DFT results

GeO8Si2Sn (Immm) (at 3 GPa) was studied in mBJ, where its theoretical bandgap equals 4.31 eV. Within PBE, O5TaV (Pm) is found to have a theoretical bandgap of 0.85 eV.